Computed values

TiSi$_{2}$/Si(111) metal-semiconductor junction, with Sc segregation by r2SCAN with HSE06 band edges (remark: this method failed its lab check) => electron barrier height 0.34 eV, hole barrier height 0.78 eV
Al$_{2}$Zr$_{2}$O$_{7}$/1L-WSe$_{2}$ by r2SCAN with hybrid band edges (remark: a learned potential made the glass; this method failed its lab check) => conduction band offset (Al$_{2}$Zr$_{2}$O$_{7}$ relative to WSe$_{2}$) 1.216 eV, valence band offset (hole barrier) 3.355 eV
Ti$_{3}$O(0001)/trigonal La$_{2}$O$_{3}$(0001) interface by r2SCAN+rVV10 with HSE06 band edges (remark: this method failed a lab check: a barrier's change between two metals on one substrate) => electron barrier height 0.92 eV, hole barrier height 4.35 eV
Hf5Ga3 on InGaP2(001) by r2SCAN with HSE06 band edges (remark: this method failed its lab check) => electron barrier height 0.69 eV, hole barrier height 1.04 eV
CaMg$_{2}$/AlGaN$_{2}$(000$\bar{1}$) metal-semiconductor junction by r2SCAN with HSE06 band edges (remark: this method failed its lab check) => electron barrier height 1.77 eV, hole barrier height 2.41 eV
Hf$_{0.8}$Be$_{0.2}$O$_{1.8}$/Si by r2SCAN with hybrid band edges (remark: a learned potential made the glass; this method failed its lab check) => conduction band offset (Hf$_{0.8}$Be$_{0.2}$O$_{1.8}$ relative to Si) 1.493 eV, valence band offset (hole barrier) 3.652 eV
ZrB$_{2}$(11$\bar{2}$0)/triclinic HfZrO$_{4}$(001) [baddeleyite (001)] interface by r2SCAN+rVV10 with HSE06 band edges (remark: this method failed a lab check: a barrier's change between two metals on one substrate) => electron barrier height 1.56 eV, hole barrier height 3.81 eV
Ni$_{4}$B$_{3}$/ZnSe(001) metal-semiconductor junction by r2SCAN with HSE06 band edges (remark: this method failed its lab check) => electron barrier height 1.04 eV, hole barrier height 1.25 eV
PtSi on ZnSe(110) by r2SCAN with HSE06 band edges (remark: this method failed a lab check: a barrier's change between two contacts on one III–V crystal; this method failed a lab check: a barrier's change between two nitrides or other such compounds on Si or Ge) => electron barrier height 1.18 eV, hole barrier height 1.11 eV
NbAs(101)/La$_{2}$O$_{2}$Te(103) interface by r2SCAN+rVV10 with HSE06 band edges (remark: this method failed a lab check: a barrier's change between two metals on one substrate) => electron barrier height 1.04 eV, hole barrier height 1.58 eV
RhO2 on 6H-SiC(0001) by r2SCAN with HSE06 band edges (remark: this method failed its lab check) => electron barrier height 1.66 eV, hole barrier height 1.25 eV
film of W(110) on Sr-terminated SrZrO$_{3}$(101) by r2SCAN+rVV10 with HSE06 band edges => electron barrier height 0.97 eV